Simulation summary

Compound	Space group	Theory	Net magnetic moment [μB per atom]
MgMnAu2	Fm-3m	r2SCAN	1.08